DFT results

[HSE06 ΔSCF on r²SCAN+rVV10 geometries] β-Si3N4(0001) with 6.0 NH2 and 6.0 NH per nm², surface N atom (bonded to H and Si, and to Si of the adsorbate; donating an H bond to N; level with the adsorbate-free surface's top heavy atom) beside the adsorbed product of the step N-Si(SiCl3)Cl2* + N2H4 → N-Si(SiCl3)Cl(NHNH2)* + HCl (earlier: Si2Cl6 binds at N-H and loses Cl as HCl; SiCl3 = trichlorosilyl), coverage 0.67 per nm² (remark: its lab check passed, but had no case like this; the product may have lower forms): N 1s binding energy (referenced to the vacuum level of the adsorbate-free surface, calibrated to one measured line) = 401.62 eV, ΔEB(N 1s) relative to the substrate line = 1.18 eV
[RPBE ΔSCF on r²SCAN+rVV10 geometries] bare Ta(110) slab, N atom (in C6H18N3Ti; bonded to 2 C and Ti, and to Ta of the surface; one of 2 alike) of the adsorbed product of the step Ti(NMe2)4 → Ti(NMe2)3* + NMe2*, at a coverage of 0.81/nm² (remark: its lab check passed, but had no case like this; the product may have lower forms): N 1s core-level binding energy relative to EF (calibrated against one experimental peak) = 398.60 eV
[PBEsol ΔSCF on r²SCAN+rVV10 geometries] bare GaAs (110) substrate, N atom (bonded to 2 C and Sn; one of 2 alike) of intact adsorbed Sn(NMe2)4, at a coverage of 0.74/nm² (remark: its lab check passed, but had no case like this; partly dissociated, with a bond stretched by over 18%): N 1s binding energy (referenced to the vacuum level of the adsorbate-free surface, calibrated to one measured line) = 402.66 eV
[r²SCAN ΔSCF on r²SCAN+rVV10 geometries] bare Cu(111) slab, N atom (bonded to O and Co, and to 2 Cu of the surface) of intact adsorbed Co(CO)3(NO), at a coverage of 1.14/nm² (remark: its lab check passed, but had no case like this): N 1s core-level binding energy relative to EF (calibrated against one experimental peak) = 398.38 eV
[r²SCAN ΔSCF on r²SCAN+rVV10 geometries] clean NiSi(010) surface (indexed in Pnma with b as the shortest axis), N atom (bonded to 2 C and Ta, and to Si of the surface) of intact adsorbed Ta(NMe2)5, at a coverage of 0.44/nm² (remark: its lab check passed, but had no case like this; the thin slab distorts; the surface is metastable, as it has a lower form; at best metastable, as a reacted form is lower): N 1s core-level binding energy relative to EF (calibrated against one experimental peak) = 399.98 eV
[HSE06 ΔSCF on r²SCAN+rVV10 geometries] bare Cu2O(111), N atom (bonded to 2 C, and to Cu of the surface) of intact adsorbed pyridine, coverage 0.81 per nm² (remark: its lab check passed, but had no case like this; another termination may be more stable; the surface is metastable, as it has a lower form; includes a rearrangement of the slab; less sure, as electrons probably drifted into a level that the hole pulls down): N 1s binding energy (referenced to the vacuum level of the adsorbate-free surface, calibrated to one measured line) = 405.58 eV
[LAK ΔSCF on r²SCAN geometries] O-enriched TiN(001)/monoclinic HfO₂(010)/TiN(001) heterostructure (O excess of 3.7 nm⁻²), N atom (bonded to 5 Ti at 2.09 to 2.27 Å and 1 La at 2.87 Å; bonded to the added La; in the electrode's outer plane) at La on Hf's site (2.8 Å into the monoclinic HfO2(010) from the electrode's outer plane) in a stack (remark: atoms' shifts narrowly missed their lab check; one small model of the interface): N 1s BE (vs. EF, calibrated to one measured line) = 396.56 eV, N 1s core-electron binding energy (CEBE) minus its mean inside the electrode without the defect = -0.53 eV
[PBEsol ΔSCF on r²SCAN+rVV10 geometries] bare W(110) slab, N atom (bonded to 2 C and Si, and to W of the surface) of intact adsorbed trimethyl(pyrrolidino)silane, at a coverage of 0.88/nm² (remark: its lab check passed, but had no case like this): N 1s core-level binding energy relative to EF (calibrated against one experimental peak) = 399.45 eV
[PBEsol ΔSCF on r²SCAN+rVV10 geometries] pristine bixbyite-type In₂O₃(111), N atom (bonded to 2 C and Hf; one of 2 alike) of intact adsorbed Hf(NMe2)4, at a coverage of 0.56/nm² (remark: its lab check passed, but had no case like this): N 1s binding energy (referenced to the vacuum level of the adsorbate-free surface, calibrated to one measured line) = 403.10 eV
[RPBE ΔSCF on r²SCAN+rVV10 geometries] bare TiN (100) substrate, N atom (in C12H29N3Ta; bonded to 2 C and Ta) of the adsorbed product of the step Ta(NtBu)(NEt2)3 → Ta(NtBu)(NEt2)2* + NEt2*, at a coverage of 0.86/nm² (remark: its lab check passed, but had no case like this; the product may have lower forms; the hole is probably overscreened in this small cell): N 1s core-level binding energy relative to EF (calibrated against one experimental peak) = 399.13 eV, ΔEB(N 1s) relative to the substrate line = 1.91 eV
[r²SCAN ΔSCF on r²SCAN+rVV10 geometries] GaN(10-10), with one NH2 on each top Ga and one H on each top N, N atom (in H3N2; bonded to H and N, and to Ga of the surface; accepting an H bond from N) of the adsorbed product of the step NH2* + N2H4 → NHNH2* + NH3, coverage 1.01 per nm² (remark: its lab check passed, but had no case like this; the product may have lower forms): N 1s binding energy (referenced to the vacuum level of the adsorbate-free surface, calibrated to one measured line) = 402.78 eV, ΔEB(N 1s) relative to the substrate line = 1.71 eV, initial-state part of BE(N 1s) − BE(substrate N 1s) = 0.35 eV, final-state (screening) contribution to the N 1s binding energy shift from the substrate line = 1.36 eV
[r²SCAN ΔSCF on r²SCAN+rVV10 geometries] bare Ir(111) slab, N atom (bonded to 2 C and Zr, and to Ir of the surface; one of 2 alike) of intact adsorbed Zr(NEtMe)4, at a coverage of 0.63/nm² (remark: its lab check passed, but had no case like this): N 1s core-level binding energy relative to EF (calibrated against one experimental peak) = 397.81 eV